Computed values

Crystal & Symmetry & Case & Functional & Remark & Result \\
\hline
the gas-phase reaction Sn(NEt2)4 + HF → SnF(NEt2)3 + HNEt2 & - & - & PBE0-D3(BJ) & not checked against measurements; the reactants first form a complex; the barrier from the reactants' complex may be much higher & activation enthalpy at 298 K (one step, from separated reactants) -55.3 kJ/mol; activation entropy at 298 K and 1 bar (one step, from separated reactants) -162 J/(mol K) \\
anatase TiO2 with 1 Mg for Ti and 2 F for O in 8 formula units & - & lowest arrangement found, stress-free, space group Cm & DD-PBE0 on r2SCAN+rVV10 geometries & not checked against measurements & calculated band gap 3.66 eV \\
GaInZnO₄ & R3m & La(Zn) defect, ordered structure, +1 charge state, defect concentration 1×10²⁰ cm⁻³, electron-phonon scattering neglected & PBEsol (partly with r2SCAN force constants) + T-matrix and Boltzmann transport & the same calculation in r2SCAN missed its lab check on dopants that give free carriers; the real, disordered material conducts heat much less well & mean phonon-defect scattering rate from the mass change alone (0.5 THz) 0.0074 ns⁻¹; mean phonon-defect scattering rate from the mass change alone (1 THz) 0.15 ns⁻¹; mean phonon-defect scattering rate from the mass change alone (1.5 THz) 1.1 ns⁻¹; mean phonon-defect scattering rate from the mass change alone (2 THz) 9.8 ns⁻¹; mean phonon-defect scattering rate from the mass change alone (3 THz) 48 ns⁻¹; mean phonon-defect scattering rate from the mass change alone (4 THz) 32 ns⁻¹ \\
isolated Al⁰–Re⁰ atom pair & - & head-on approach along the lowest potential curve found, at the stated c.m. energy & scalar-relativistic ωB97M-V & not checked against measurements; lacks spin-orbit coupling, which matters here & distance of closest approach (at 1 eV) 1.912 Å; distance of closest approach (at 3 eV) 1.778 Å; distance of closest approach (at 10 eV) 1.558 Å; distance of closest approach (at 30 eV) 1.310 Å; distance of closest approach (at 100 eV) 1.030 Å \\
H interstitial in amorphous In-Ga-Zn-O (In:Ga:Zn = 1:1:2) & - & 162-atom model no. 7 & r2SCAN + transition-state theory & a learned potential made the glass; not checked against measurements & ratio of the proton's diffusivity to the deuteron's (at 100 °C) 1.2; ratio of the proton's diffusivity to the deuteron's (at 200 °C) 1.2; ratio of the proton's diffusivity to the deuteron's (at 300 °C) 1.2; ratio of the proton's diffusivity to the deuteron's (at 400 °C) 1.2 \\
self-trapped holes (a peroxide at charge +2) in amorphous In-Ga-Zn oxide (In:Ga:Zn = 5:1:3) & - & on atoms within a few Å of an O site at the top of the valence band, originally bonded to Zn at 1.98 Å, Ga at 1.99 Å, Zn at 2.16 Å, In at 2.16 Å & DFT (r2SCAN) & a learned potential made the glass; not checked against measurements, and a related check on crystals missed; one site in one model; the holes would rather be in the valence band & transition level below conduction band (+2/0) 1.08 eV; transition level above valence band (+2/0) -0.09 eV \\
TiSi2 & Cmcm & off-center H on Si's site, the 4c Si site whose nearest neighbor is Si at 2.51 Å & LAK + defect scattering theory & not checked against measurements & residual resistivity in the dilute limit (averaged over directions) 33.7 μΩ cm per at.% \\
a-Si₃N₄ slab terminated by NH₂ (4.3 nm⁻²) and NH (4.3 nm⁻²) & - & 1-octanethiol adsorbed, simulation cell cross-section 2.33 nm² & r2SCAN+rVV10 & not checked against measurements; one patch of a glass that a learned potential made; the slab has a lower form & molecular adsorption energy (negative if bound) -1.03 eV \\
the reaction SiIN(C(CH3)(NCH3))(CH3)* → Me-amd* + SiI* on Co/Si-terminated CoSi(100) & - & Me-amd: N,N'-dimethylacetamidinate & harmonic transition-state theory on RPBE//rev-vdW-DF2 & close to its periodic image, so may depend on the cell's size & log10 of the backward rate constant in s⁻¹ (300 °C, per site at unit coverages) 4.5 \\
gaseous In(iPr-amd)2Cl & - & from the crystal with space group C2/c, 2 formula units per primitive cell & rev-vdW-DF2 & - & dipole moment 5.13 D; lowest harmonic wavenumber 25 cm-1; mean In-Cl bond length 2.405 Å; mean In-N bond length 2.237 Å \\
the gas-phase reaction MoMe6 + NH3 → MoMe5(NH2) + CH4 & - & - & transition-state theory on r2SCAN-D4//PBE0-D3(BJ) & not checked against measurements; the barrier from the reactants' complex may be much higher & log10 of the rate per molecule in s⁻¹ under 100 Pa of the co-reactant (200 °C) -6.0; log10 of the rate per molecule in s⁻¹ under 100 Pa of the co-reactant (300 °C) -4.6; log10 of the rate per molecule in s⁻¹ under 100 Pa of the co-reactant (400 °C) -3.6 \\
Σ19 (116)[1-10] symmetric tilt grain boundary in fcc Ir & - & - & DFT (r2SCAN) & may include another fault beside the boundary; may depend on the cell's size & shortest Ir-Ir distance 2.58 Å \\
rutile TiO₂ with 4 Ti replaced by Si in a supercell of 8 formula units & - & one special quasirandom structure, stress-free, monoclinic Cm, axes of the ideal rutile cell ordered a ≤ b & r2SCAN+rVV10 & this method missed its lab check; the cell is polar, so this may be a frozen ferroelectric's response; undoped rutile TiO2 comes out much too soft & soft-mode frequency along a 204 cm-1; soft-mode frequency along b 204 cm-1; soft-mode frequency along c 289 cm-1; soft-mode share of the ionic permittivity along a 0.21; soft-mode share of the ionic permittivity along b 0.21; soft-mode share of the ionic permittivity along c 0.22 \\
atomic O adsorbed on Al/Co-terminated CoAl(110) & - & - & rev-vdW-DF2 & - & net Bader charge on the adsorbate -1.49 e; work function change on adsorption (one adsorbate per 0.91 nm²) 0.08 eV; highest harmonic wavenumber of the adsorbate 487 cm-1 \\
breaking of the Ga-As bond in a cluster model of GaAs, GaCl₂(H₂O)-AsH₂, on reaction with HCl in the aqueous phase & - & 3 additional explicit water molecules, 1 M preassociated etchant, incoming ligand binds to the metal first & r2SCAN-D4/SMD//B3LYP-D4 & this method missed its lab check; includes the metal's uptake of water; the metal may hold too few waters & Gibbs energy of the reactant complex relative to the separated reactants (25 °C) 4.2 kJ/mol; Gibbs energy of the first transition state relative to the separated reactants (Ga-Cl forms, 25 °C) 43.6 kJ/mol; Gibbs energy of the first intermediate relative to the separated reactants (with the bond whole and a new group other than water on the metal, 25 °C) -16.5 kJ/mol; Gibbs energy of the second transition state relative to the separated reactants (H transfer, 25 °C) 24.5 kJ/mol; Gibbs energy of the second intermediate relative to the separated reactants (with the bond whole and a new group other than water on the metal, 25 °C) 5.9 kJ/mol; Gibbs energy of the product complex relative to the separated reactants (25 °C) -19.8 kJ/mol \\
gas-phase dissociative ionization e⁻ + CH2OMe → OCH3⁺ (rearranged) + CH2 + 2 e⁻ & - & parent molecule: methoxymethyl radical & PBE0-D3(BJ)//ωB97X-D3(BJ) & not checked against measurements & thermochemical threshold energy at 0 K 11.43 eV \\
gas-phase ion-pair formation e⁻ + InCpMe → InMe⁺ + Cp⁻ + e⁻ & - & - & ωB97M-V//ωB97X-D3(BJ) & not checked against measurements & thermochemical threshold energy at 0 K 6.77 eV \\
amorphous GaZnO_x (Ga/Zn = 2/1) & - & O atom (bonded to 3 Ga and 1 Zn at 1.82 to 2.25 Å), melt-quench model no. 2, without defects & HSE06 on r2SCAN geometries & such values missed their lab check; a learned potential made the glass & quadrupole coupling C_Q of ¹⁷O -3.62 MHz \\
amorphous InGaO_x (In/Ga = 1/1) & - & H atom (neighbours Ga at 1.62 Å (which has 3 O), In at 2.01 Å (5 O); nearest O at 2.65 and 2.71 Å) at an O vacancy holding one H (charge +1; as H on metal; the missing O was bonded to 1 In and 2 Ga; nearest metals Ga at 1.7 Å, In at 2.2 Å, Ga at 2.8 Å, In at 3.4 Å and Ga at 3.6 Å) & LAK on r2SCAN geometries & such values missed their lab check, which had only other elements; a learned potential made the glass; includes a lasting rearrangement of the glass & quadrupole coupling C_Q of ²H 0.084 MHz; field-gradient asymmetry η 0.17 \\
the gas-phase dissociation TeH(NEtMe) → Te(NEtMe) + H & - & - & B2GP-PLYP-D3(BJ)//ωB97X-D3(BJ) & not checked against measurements & bond dissociation energy at 0 K 2.40 eV \\
the gas-phase dissociation Si(tBu)F3⁻ → Si(tBu)F2⁻ + F & - & - & ωB97M-V//ωB97X-D3(BJ) & not checked against measurements; the ion is at best metastable; a dipole-bound anion wouldn't show in this basis & dissociation energy at 0 K 4.32 eV \\
isolated F⁰–Au⁰ atom pair & - & head-on approach along the lowest potential curve found, at the stated c.m. energy & scalar-relativistic r2SCAN & not checked against measurements & distance of closest approach (at 1 eV) 1.501 Å; distance of closest approach (at 3 eV) 1.445 Å; distance of closest approach (at 10 eV) 1.324 Å; distance of closest approach (at 30 eV) 1.159 Å; distance of closest approach (at 100 eV) 0.935 Å; distance of closest approach (at 300 eV) 0.720 Å \\
gaseous SiF3(OSiH3) & - & name: trifluoro(siloxy)silane & binary-encounter-Bethe (BEB) theory on Hartree-Fock orbitals with an ωB97M-V threshold & not checked against measurements & total electron-impact ionization cross section at 200 eV 8.28 Å²; total electron-impact ionization cross section at 500 eV 5.25 Å²; total electron-impact ionization cross section at 1000 eV 3.29 Å² \\
freestanding (110)-oriented monoclinic Hf₀.₅Zr₀.₅O₂ (P21/c) thin film with a thickness of 7 cation layers & - & interleaved Hf and Zr atomic planes, adsorbate-free & r2SCAN+rVV10 & not checked against measurements & mean bond length in cation layer 7 (counted from the face with the higher vacuum level) 2.072 Å \\